Ag (111) in contact with SiO2 (100) (rutile type) | r2SCAN+rVV10 | equilibrium interfacial distance d_0 2.78 Å
Sn (100) in contact with C (001) (diamond type) | r2SCAN+rVV10 | equilibrium interfacial distance d_0 2.01 Å
P2_1/c GeS2 (001)/Fm-3m NaH (100) interface | r2SCAN+rVV10 with HSE06 band edges | valence band discontinuity ΔE_v (positive if higher in GeS2) -1.96 eV | conduction band discontinuity ΔE_c (positive if higher in GeS2) -3.40 eV
HfV on top of a-Al2O3 | r²SCAN (remark: a learned potential made the glass) | work function of the metal surface exposed by separating the interface 3.565 eV | unrelaxed work of separation 3.705 J/m2